tantalum(V) oxide (010) surface (Pmmn, No. 59), 13.1-Å-thick slab by HSE06@PBE → ionization energy 6.83 eV
CuPt-ordered In0.5Ga0.5As (11-20) surface (R3m, No. 160), 6.2-Å-thick slab by HSE06 → ionization energy 5.30 eV
Ge2Sb2Se5 (Cm), (010) surface, 11.2 Å film by LDA → ionization energy 4.70 eV
magnesium metasilicate (100) surface (C2/m, No. 12), 6.3-Å-thick slab by PBE → ionization energy 7.71 eV
Na2Mg2SbAs (110) surface (Pmma, No. 51), 9.0-Å-thick slab by LDA → ionization energy 4.25 eV
cubic potassium antimonide (110) surface, 17.4-Å-thick slab by optB88-vdW → ionization energy 2.00 eV; vs experiment: K3Sb (phase not stated): ionisation energy = 2.6 eV (film, effective photoemission threshold of photocathode)
ordered GaAs0.8Sb0.2 (11-20) surface (R3m, No. 160), 6.2-Å-thick slab by PBE → ionization energy 4.92 eV
HgMg3S2Se2 (11-20) surface (P3m1, No. 156), 6.2-Å-thick slab by r²SCAN+D3(BJ) → ionization energy 6.12 eV
GaAl2Bi3 (Imm2), (010) surface, 13.5 Å film by revPBE → ionization energy 3.94 eV
Ga2AlSb3 (100) surface (Imm2, No. 44), 6.5-Å-thick slab by optB88-vdW → ionization energy 4.73 eV
wurtzite cuprous chloride (10-10) surface (P63mc, No. 186), 6.6-Å-thick slab by r²SCAN (remark: doubtful: the cells may differ in a second way, such as a distortion that only some of them made, so their differences needn't come from the stated change) → ionization energy 5.30 eV
orthorhombic cadmium orthostannate (010) surface, 5.0-Å-thick slab by PBEsol → ionization energy 5.72 eV